DFT results

[r2SCAN+rVV10] freestanding HfO2 membrane with (110) faces and 8 cation layers, derived from the monoclinic P21/c polymorph, with 3 × (O replaced by NH) on each face per 38 Å² cell (remark: not checked against measurements): mean bond length in cation layer 1 (counted from the surface, mean of both faces) = 2.085 Å, mean bond length in cation layer 2 (counted from the surface, mean of both faces) = 2.153 Å, mean bond length in cation layer 3 (counted from the surface, mean of both faces) = 2.130 Å, mean bond length in cation layer 4 (counted from the surface, mean of both faces) = 2.126 Å
[r2SCAN+rVV10] freestanding (111)-oriented Hf0.5Zr0.5O2 thin film 8 cation layers thick, cut from the ferroelectric orthorhombic Pca2_1 phase, polar axis c, Hf and Zr in alternate planes, with 4 × (O replaced by 2 F) on each face per 45 Å² cell (remark: not checked against measurements): mean bond length in cation layer 1 (counted from the polarization's positive face) = 2.105 Å, mean bond length in cation layer 2 (counted from the polarization's positive face) = 2.135 Å, mean bond length in cation layer 3 (counted from the polarization's positive face) = 2.132 Å, mean bond length in cation layer 4 (counted from the polarization's positive face) = 2.131 Å, mean bond length in cation layer 5 (counted from the polarization's positive face) = 2.129 Å, mean bond length in cation layer 6 (counted from the polarization's positive face) = 2.127 Å
[r2SCAN+rVV10] freestanding ZrO2 membrane with (-101) faces and 8 cation layers, derived from the monoclinic P21/c polymorph, with 1 NH3 taken up on each face per 35 Å² cell (remark: not checked against measurements): mean bond length in cation layer 1 (counted from the surface, mean of both faces) = 2.125 Å, mean bond length in cation layer 2 (counted from the surface, mean of both faces) = 2.142 Å, mean bond length in cation layer 3 (counted from the surface, mean of both faces) = 2.146 Å, mean bond length in cation layer 4 (counted from the surface, mean of both faces) = 2.144 Å